r2SCAN+rVV10 predicts that an inhibitor layer of pinacolborane (bound by HBpin → BC6H12O2* + ½ H2) on clean W(110) surface (1.48 nm² cell, 0.7 molecules per nm²) has a mean charge of a molecule's largest adsorbed fragment from Bader analysis of -0.56 e.